First-principles data

compound	space group	system	theory	remark	result
La₂ZrO₅	#62	-	r²SCAN	-	r2SCAN electronic dielectric constant 4.25
inverse perovskite Sc₃AlC	-	-	r²SCAN	-	compression modulus 106 GPa
Rb₂AgIn₇	#115	(100) facet	r²SCAN	-	surface energy σ 0.44 J/m²
Ba₃Y₂O₆	#139	interstitial O (Oᵢ)	r2SCAN, against HSE06's band edges	-	acceptor ionisation energy (E_A − E_V) 1.10 eV; depth of the deepest CTL from the closest band edge 1.10 eV
La₂ScSi₂	#127	(110) facet	r2SCAN+rVV10	-	surface energy σ 1.39 J/m²
Pd₆S	#163	(112̄2) facet	r²SCAN	-	r2SCAN-calculated energy of nondissociative adsorption of H₂O -0.75 eV
Ta₃Ru₅B₂	#127	-	GGA-PBEsol	-	compression modulus 309 GPa
Zr2S3	C2/m	-	r²SCAN	-	heat of formation -1.87 eV per atom
Hf₅Si₃N	#193	(101̄0) facet	r²SCAN	-	surface energy σ 2.17 J/m²
MgHfN₂	#166	-	r²SCAN	-	total (electronic + ionic) dielectric constant 43.2
Pt15Sc16SbO56	R-3m	-	r²SCAN	-	heat of formation -2.16 eV per atom
CuHg₂GaSe₄	#121	-	HSEsol	-	calculated E_g (direct) 0.49 eV; ρ_calc 7.15 g/cc; decomposition energy (negative if stable) 15 meV atom⁻¹
Cu₈Al₇BO₁₆	#166	(011̄5) facet	r²SCAN	perhaps lowered by a distortion	surface energy σ 1.05 J/m²
CdAlSbTe	#160	-	r²SCAN	-	heat of formation -0.40 eV per atom
NiTaO₄	#109	-	r2SCAN+U	-	compression modulus 190 GPa
Er2OsAl3	P63/mmc	-	r²SCAN	-	heat of formation -0.68 eV per atom
Cu3TaS4	I-42m	-	r²SCAN	-	lowest antisite pair formation energy 3.23 eV
Zr10Sn3Bi3	P-62m	-	r2SCAN+rVV10	-	average formation energy E_f for a vacancy set 1.62 eV
CaRh₃B₂	#191	(202̄1) facet	r²SCAN	-	work function φ 3.64 eV
ZrBi	#194	-	r²SCAN	-	heat of formation -0.39 eV per atom
CaLa₂PtO₆	#14	-	r2SCAN+rVV10	-	mean atomic volume 13.7 Å³ per atom
Y₂AuSe	#63	-	r²SCAN	-	magnetic moment per atom 0.00 μB/atom
Pd5HgAs	P4/mmm	(001) surface	r²SCAN	-	r2SCAN-calculated energy of nondissociative adsorption of H₂S -0.68 eV
Heusler MgNi₂Sb	-	(110) facet, without spin polarization	GGA-PBEsol	-	surface energy σ 0.94 J/m²
Zn2PN3	Cmc21	-	a search for surface states (r2SCAN)	-	calculated energy depth to which empty surface states extend into the bandgap 0.15 eV; calculated extent of occupied surface states into the band gap 0.04 eV; calculated total extent of surface states into the band gap 0.19 eV
La6MoO12	R-3	-	r2SCAN+rVV10	-	magnetic moment per atom 0.00 μB/atom
Cu₂MgIn₂S₅	#21	(111) facet	r²SCAN	may be polar	surface energy σ 0.62 J/m²
Cu16Zn8HfSi7S32	Cm	-	r2SCANh	-	bandgap calculated with spin–orbit coupling (SOC) 2.52 eV; ρ_calc 4.19 g/cc; decomposition energy (negative if stable) 15 meV atom⁻¹
Ca₂SnS₄	#62	-	r2SCAN+rVV10	-	magnetic moment per atom 0.00 μB/atom
Li2Ag4In3	C2/m	(001) surface, slab: large	BEEF-vdW, on RPBE's structures	relaxed again to a volume 8% larger than its try's	Cl adsorption energy (BEEF-vdW) -0.98 eV
Ga2GeTe	I-42d	(101) surface	r²SCAN	may be polar	surface energy σ 0.70 J/m²
CaSn(BO3)2	R-3	-	HSE06 with spin-orbit coupling where it matters, at 300 K	-	m*_DOS,e (HSE06) 0.71 mₑ